Relaxed structures from a DFT study of the ligand transfer F* + HCl → Cl* + HF, which hands Cl to the added Hf atom (originally bonded to 6 F) on HfF4(100) with one added HfF4 unit

They can include metastable forms and reference structures, such as a clean host or a free molecule. Learned potentials proposed many of the starting structures, and made any amorphous part.

A slab (ClF132HHf33), relaxed in r2SCAN+rVV10 with the first 54 atoms held:
167
Lattice="12.5099 0 0 -3.1301 12.1119 0 0 0 30" pbc="T T F"
F 6.862 3.337 6
F -0.847 4.198 6.009
F -0.958 9.393 6
F 3.844 10.254 6.009
F 12.185 1.041 6.611
F 3.534 3.062 6.595
F 4.365 7.097 6.611
F 8.224 9.118 6.595
F 9.27 5.714 6.898
F 1.45 11.769 6.898
F 7.005 0.626 7.086
F -0.815 6.682 7.086
F 9.272 3.13 7.294
F 1.452 9.186 7.294
Hf 7.364 2.529 7.61
Hf 10.753 4.718 7.566
Hf -0.456 8.585 7.61
Hf 2.933 10.774 7.566
F 1.586 2.205 8.095
F 6.276 8.261 8.095
F 4.196 5.037 8.199
F 8.885 11.093 8.199
F 5.468 2.561 8.308
F 10.158 8.617 8.308
F 11.482 2.902 8.389
F 3.661 8.958 8.389
Hf -0.117 1.059 8.47
Hf 3.429 3.119 8.461
Hf 4.573 7.115 8.47
Hf 8.118 9.175 8.461
F 7.421 4.031 8.985
F -0.319 5.206 9.028
F -0.399 10.087 8.985
F 4.371 11.262 9.028
F 1.973 4.347 9.243
F 6.662 10.404 9.243
F 10.512 0.708 9.254
F 3.602 1.217 9.28
F 8.157 1.512 9.276
F 6.129 6.044 9.302
F 2.691 6.764 9.254
F 8.292 7.274 9.28
F 0.337 7.568 9.277
F -1.691 12.1 9.302
F 9.638 5.04 9.384
F 1.818 11.096 9.384
F 0.243 1.979 10.409
F 4.248 3.604 10.396
Hf 7.881 5.522 10.368
Hf 1.084 5.927 10.354
F 4.932 8.034 10.409
F 8.938 9.661 10.396
Hf 0.06 11.578 10.368
Hf 5.774 11.983 10.354
F 7.173 0.324 11.422
F 6.287 4.593 11.418
F 2.771 5.39 11.431
F -0.665 6.39 11.411
F 0.859 9.919 11.387
F 5.283 10.253 11.446
F -1.52 10.651 11.418
F 7.445 11.44 11.42
F 4.662 0.385 11.503
F 2.286 0.932 11.51
F 9.457 1.521 11.512
F 8.676 3.916 11.46
F 0.606 4.206 11.474
F 9.352 6.437 11.52
F 6.974 6.968 11.521
F 1.621 7.552 11.531
F -0.021 0.388 12.284
Hf 0.912 2.27 12.333
Hf 4.388 4.42 12.319
F 4.693 6.434 12.342
Hf 5.607 8.326 12.334
F 7.475 9.124 12.345
Hf 9.068 10.481 12.299
F 2.791 3.078 12.383
F 5.193 2.572 12.725
F 3.61 8.595 12.733
F 9.862 8.626 12.743
F 11.438 2.583 12.766
F 2.583 10.798 12.959
Hf 5.975 0.706 13.123
F 7.562 2.058 13.114
Hf 9.423 2.867 13.129
F 10.333 4.76 13.127
Hf 10.652 6.773 13.132
Hf 1.615 8.947 13.081
F -0.265 8.146 13.152
F -0.144 5.763 13.842
F 0.311 10.373 13.803
F 5.664 4.762 13.946
F 5.59 9.681 13.921
F -2.161 10.837 13.902
F 4.075 0.56 13.979
F 9.729 0.95 14.002
F 1.554 1.16 13.981
F 0.967 3.573 14.004
F 8.043 4.215 13.964
F 3.16 4.899 14.026
F 8.696 6.601 14.003
F 6.287 7.278 14.039
F 7.864 10.929 13.957
F 4.448 11.836 14.021
F 1.91 7.109 14.075
F 2.401 9.404 15.019
Hf -0.661 11.717 15.028
F 6.125 1.456 15.079
F 10.053 3.17 15.059
Hf 1.408 5.295 15.073
Hf 7.15 5.688 15.095
F -1.732 7.387 15.081
Hf 6.155 11.304 15.101
F -0.943 9.732 15.789
F 2.842 1.329 16.096
F -0.25 4.39 16.076
F 6.982 9.681 16.062
F 8.431 0.756 16.238
F 6.715 3.881 16.192
F 8.853 5.176 16.188
F 5.383 6.034 16.168
F 0.429 6.733 16.166
F 4.52 10.441 16.177
F 1.04 11.29 16.168
F 7.633 12.05 16.349
F 2.194 3.866 16.412
F 2.806 6.278 16.355
F 7.526 7.223 16.449
F -2.218 11.875 16.353
Hf 2.586 10.196 16.938
Hf 6.966 1.986 16.991
Hf 10.445 4.1 16.985
Hf -0.931 8.07 17.028
F 11.3 2.208 17.055
F 1.08 8.82 17.062
F 4.928 2.317 17.195
F 9.608 8.473 17.211
F 6.268 0.028 17.318
F 10.784 6.129 17.309
F 8.758 2.952 17.371
F 3.619 8.495 17.525
Hf 3.017 2.551 17.825
Hf 4.167 6.511 17.828
Hf 12.091 0.469 17.889
F 1.041 1.994 17.882
Hf 7.563 8.739 17.914
F 4.08 4.508 17.992
F 8.559 10.551 18.144
F -0.922 9.815 18.259
F 5.925 7.233 18.4
F 3.329 0.633 18.51
F 6.09 9.782 18.537
F 1.749 10.557 18.706
F 10.721 4.039 18.838
F -0.289 7.464 18.831
F 6.863 2.082 18.862
F -2.057 11.983 19.158
F 10.92 0.811 19.305
F 3.173 6.588 19.417
F 8.277 7.986 19.483
F 2.752 3.014 19.624
H 0.169 8.315 19.718
Hf -0.237 11.05 19.82
F 0.487 9.078 20.321
F -1.482 10.545 21.124
Cl 4.274 0.055 21.326

A slab (ClF132HHf33), relaxed in r2SCAN+rVV10 with the first 54 atoms held:
167
Lattice="12.5099 0 0 -3.1301 12.1119 0 0 0 30" pbc="T T F"
F 6.862 3.337 6
F -0.847 4.198 6.009
F -0.958 9.393 6
F 3.844 10.254 6.009
F 12.185 1.041 6.611
F 3.534 3.062 6.595
F 4.365 7.097 6.611
F 8.224 9.118 6.595
F 9.27 5.714 6.898
F 1.45 11.769 6.898
F 7.005 0.626 7.086
F -0.815 6.682 7.086
F 9.272 3.13 7.294
F 1.452 9.186 7.294
Hf 7.364 2.529 7.61
Hf 10.753 4.718 7.566
Hf -0.456 8.585 7.61
Hf 2.933 10.774 7.566
F 1.586 2.205 8.095
F 6.276 8.261 8.095
F 4.196 5.037 8.199
F 8.885 11.093 8.199
F 5.468 2.561 8.308
F 10.158 8.617 8.308
F 11.482 2.902 8.389
F 3.661 8.958 8.389
Hf -0.117 1.059 8.47
Hf 3.429 3.119 8.461
Hf 4.573 7.115 8.47
Hf 8.118 9.175 8.461
F 7.421 4.031 8.985
F -0.319 5.206 9.028
F -0.399 10.087 8.985
F 4.371 11.262 9.028
F 1.973 4.347 9.243
F 6.662 10.404 9.243
F 10.512 0.708 9.254
F 3.602 1.217 9.28
F 8.157 1.512 9.276
F 6.129 6.044 9.302
F 2.691 6.764 9.254
F 8.292 7.274 9.28
F 0.337 7.568 9.277
F -1.691 12.1 9.302
F 9.638 5.04 9.384
F 1.818 11.096 9.384
F 0.243 1.979 10.409
F 4.248 3.604 10.396
Hf 7.881 5.522 10.368
Hf 1.084 5.927 10.354
F 4.932 8.034 10.409
F 8.938 9.661 10.396
Hf 0.06 11.578 10.368
Hf 5.774 11.983 10.354
F 7.163 0.313 11.413
F 6.291 4.596 11.418
F 2.781 5.392 11.405
F -0.657 6.394 11.414
F 0.859 9.914 11.382
F -1.519 10.653 11.425
F 7.449 11.44 11.418
F 4.652 0.38 11.52
F 2.288 0.937 11.506
F 9.454 1.509 11.526
F 8.669 3.915 11.472
F 0.611 4.207 11.466
F 9.357 6.441 11.505
F 6.981 6.981 11.512
F 1.624 7.549 11.545
F 5.287 10.254 11.453
F -0.016 0.387 12.288
Hf 0.914 2.272 12.334
Hf 4.389 4.424 12.312
F 4.704 6.435 12.325
Hf 5.607 8.326 12.336
Hf 9.068 10.483 12.304
F 2.794 3.082 12.396
F 7.474 9.134 12.362
F 5.191 2.57 12.729
F 11.433 2.573 12.741
F 9.857 8.627 12.746
F 3.611 8.594 12.754
F 2.587 10.794 12.96
Hf 5.976 0.704 13.121
F 7.563 2.045 13.09
Hf 9.429 2.864 13.134
F 10.33 4.756 13.106
Hf 10.648 6.769 13.129
Hf 1.607 8.952 13.082
F -0.27 8.154 13.163
F -0.148 5.76 13.85
F 0.315 10.4 13.793
F 5.671 4.757 13.944
F 5.591 9.677 13.938
F -2.173 10.844 13.92
F 4.095 0.563 14.029
F 1.56 1.157 13.986
F 0.941 3.586 13.978
F 8.053 4.151 14.027
F 3.149 4.984 13.954
F 8.668 6.553 13.964
F 6.294 7.277 14.027
F 7.85 10.958 13.966
F 4.455 11.825 14.017
F 9.71 0.974 14.058
F 1.911 7.148 14.108
F 10.17 3.192 15.043
F 2.391 9.444 15.05
F 6.156 1.444 15.082
Hf 1.42 5.301 15.071
Hf 7.151 5.68 15.099
F -1.788 7.358 15.06
Hf 6.145 11.298 15.115
Hf -0.666 11.715 15.051
F -0.916 9.717 15.755
F 2.78 1.328 16.14
F 2.431 3.778 16.095
F 5.372 6.114 16.128
F 0.416 6.768 16.117
F 6.985 9.684 16.073
F 6.683 3.905 16.231
F -0.129 4.362 16.17
F 8.859 5.147 16.187
F 4.49 10.403 16.187
F 1.022 11.292 16.235
F 8.377 0.692 16.28
F 2.755 6.238 16.447
F 7.563 7.216 16.427
F -2.224 11.829 16.406
F 7.611 12.054 16.403
Hf 6.93 1.99 16.993
Hf 10.474 4.083 16.974
Hf -0.931 8.048 17.043
Hf 2.581 10.176 16.952
F 11.368 2.191 17.105
F 4.898 2.288 17.137
F 1.092 8.829 17.112
F 9.603 8.476 17.218
F 8.762 2.903 17.283
F 10.804 6.081 17.261
F 3.108 12.099 17.407
F 3.583 8.494 17.615
Hf 2.969 2.697 17.782
Hf 4.195 6.489 17.846
Hf 12.083 0.43 17.927
F 4.305 4.507 17.917
Hf 7.571 8.715 17.912
F 1.093 1.82 18.031
F -0.929 9.961 18.158
F 8.581 10.533 18.181
F 5.966 7.252 18.355
F 3.304 0.702 18.477
F 6.118 9.795 18.537
F 1.92 4.091 18.574
F 10.586 4.005 18.841
F -0.448 7.589 18.81
F 1.647 10.541 18.834
F 6.839 2.101 18.868
F 10.947 0.784 19.37
F -2.095 11.862 19.405
F 8.272 8.006 19.508
F 3.473 6.527 19.57
Hf -0.208 11.113 19.629
F 3.85 2.766 19.76
H 3.903 1.946 20.362
F -0.505 9.853 20.976
Cl 3.815 0.509 21.364

A slab (ClF131Hf33), relaxed in r2SCAN+rVV10 with the first 54 atoms held:
165
Lattice="12.5099 0 0 -3.1301 12.1119 0 0 0 30" pbc="T T F"
F 6.862 3.337 6
F -0.847 4.198 6.009
F -0.958 9.393 6
F 3.844 10.254 6.009
F 12.185 1.041 6.611
F 3.534 3.062 6.595
F 4.365 7.097 6.611
F 8.224 9.118 6.595
F 9.27 5.714 6.898
F 1.45 11.769 6.898
F 7.005 0.626 7.086
F -0.815 6.682 7.086
F 9.272 3.13 7.294
F 1.452 9.186 7.294
Hf 7.364 2.529 7.61
Hf 10.753 4.718 7.566
Hf -0.456 8.585 7.61
Hf 2.933 10.774 7.566
F 1.586 2.205 8.095
F 6.276 8.261 8.095
F 4.196 5.037 8.199
F 8.885 11.093 8.199
F 5.468 2.561 8.308
F 10.158 8.617 8.308
F 11.482 2.902 8.389
F 3.661 8.958 8.389
Hf -0.117 1.059 8.47
Hf 3.429 3.119 8.461
Hf 4.573 7.115 8.47
Hf 8.118 9.175 8.461
F 7.421 4.031 8.985
F -0.319 5.206 9.028
F -0.399 10.087 8.985
F 4.371 11.262 9.028
F 1.973 4.347 9.243
F 6.662 10.404 9.243
F 10.512 0.708 9.254
F 3.602 1.217 9.28
F 8.157 1.512 9.276
F 6.129 6.044 9.302
F 2.691 6.764 9.254
F 8.292 7.274 9.28
F 0.337 7.568 9.277
F -1.691 12.1 9.302
F 9.638 5.04 9.384
F 1.818 11.096 9.384
F 0.243 1.979 10.409
F 4.248 3.604 10.396
Hf 7.881 5.522 10.368
Hf 1.084 5.927 10.354
F 4.932 8.034 10.409
F 8.938 9.661 10.396
Hf 0.06 11.578 10.368
Hf 5.774 11.983 10.354
F 7.173 0.334 11.419
F 6.29 4.59 11.42
F 2.769 5.385 11.432
F -0.666 6.397 11.398
F 0.863 9.909 11.368
F 5.279 10.254 11.45
F -1.517 10.652 11.421
F 7.44 11.437 11.422
F 4.658 0.383 11.51
F 2.286 0.936 11.505
F 9.457 1.517 11.521
F 8.684 3.913 11.461
F 0.605 4.204 11.472
F 9.351 6.43 11.518
F 6.974 6.97 11.521
F 1.626 7.547 11.538
F -0.025 0.387 12.272
Hf 0.913 2.27 12.334
Hf 4.389 4.418 12.319
F 4.695 6.43 12.331
Hf 5.606 8.325 12.334
F 7.472 9.126 12.347
Hf 9.068 10.482 12.298
F 2.797 3.075 12.393
F 5.202 2.57 12.73
F 3.613 8.589 12.745
F 9.859 8.628 12.738
F 11.44 2.581 12.775
F 2.599 10.794 12.931
Hf 5.98 0.7 13.126
F 7.566 2.049 13.136
Hf 9.425 2.866 13.132
F 10.34 4.76 13.148
Hf 10.653 6.776 13.128
F -0.267 8.163 13.148
Hf 1.613 8.956 13.071
F -0.111 5.773 13.793
F 0.323 10.408 13.761
F 8.039 4.218 13.946
F 5.656 4.759 13.949
F 5.595 9.677 13.93
F -2.17 10.843 13.906
F 4.09 0.564 13.993
F 9.731 0.945 14.018
F 1.546 1.146 13.97
F 0.975 3.573 14.003
F 3.153 4.92 14.024
F 8.677 6.601 13.985
F 6.271 7.275 14.04
F 7.865 10.929 13.962
F 4.459 11.823 14.016
F 1.913 7.149 14.098
F 2.412 9.461 15.022
Hf -0.658 11.707 15.027
F 6.142 1.402 15.104
F 10.032 3.152 15.07
Hf 1.397 5.316 15.061
Hf 7.155 5.685 15.086
F -1.743 7.343 15.059
Hf 6.159 11.299 15.104
F -0.904 9.717 15.715
F 2.82 1.369 16.05
F -0.28 4.392 16.03
F 6.981 9.685 16.068
F 6.724 3.849 16.172
F 8.833 5.154 16.188
F 5.399 6.022 16.177
F 0.421 6.727 16.162
F 4.5 10.431 16.184
F 1.039 11.308 16.199
F 8.425 0.719 16.271
F 2.143 3.893 16.419
F 2.808 6.3 16.361
F 7.538 7.226 16.432
F -2.183 11.859 16.398
F 7.647 12.047 16.37
Hf 2.58 10.19 16.943
Hf 6.97 1.975 17
Hf 10.444 4.099 16.984
F 1.112 8.821 17.042
F 11.333 2.199 17.065
Hf -0.925 8.072 17.058
F 4.934 2.319 17.157
F 9.602 8.496 17.193
F 10.759 6.107 17.286
F 8.762 2.928 17.381
F 3.123 12.109 17.409
F 3.608 8.513 17.589
Hf 3.028 2.589 17.774
Hf 4.182 6.523 17.821
Hf 12.103 0.462 17.904
F 1.07 1.939 17.929
F 4.09 4.511 17.933
Hf 7.585 8.734 17.91
F -0.9 9.952 18.11
F 8.591 10.556 18.17
F 3.365 0.664 18.393
F 5.941 7.263 18.372
F 6.13 9.807 18.539
F 10.727 4.016 18.834
F -0.368 7.566 18.787
F 1.655 10.501 18.801
F 6.833 2.103 18.868
F 10.957 0.812 19.338
F -2.052 11.942 19.318
F 3.304 6.529 19.473
F 8.282 7.984 19.486
F 2.793 3.019 19.585
Hf -0.193 11.109 19.675
F -0.753 9.736 20.814
Cl 3.888 0.285 21.367
